## O-vacancy defect with H and F added, near the a-HfO2/a-InGaZnO4 heterointerface, 0.0 Å deep in a-HfO2, measured from interface 1
HSE06 results
remark: one site in one model; includes a wider rearrangement of the stack; a lower structure may be missing; not checked against measurements
passivation reaction energy (negative if exothermic) exchanging atoms with H2 molecules and F2 molecules (Fermi level at mid-gap of amorphous InGaZnO4): -4.47 eV
passivation reaction energy (negative if exothermic) from HF (Fermi level at mid-gap of amorphous InGaZnO4): -1.57 eV

## OH-covered monoclinic HfO2(-111) (2.3 terminal OH nm⁻², 2.3 bridging OH nm⁻²), band of the antisymmetric Si-C stretch of CH3 bonded to Si (mixed with the rock of CH3 bonded to Si; 2 modes per cell) at the reacting site after the step O-H* + SiMe3Cl → O-SiMe3* + HCl, lateral cell size 1.3 nm²
rev-vdW-DF2 results
remark: not checked against measurements; the product may have lower forms
infrared intensity (per cell, field normal to the surface): 0.5 km/mol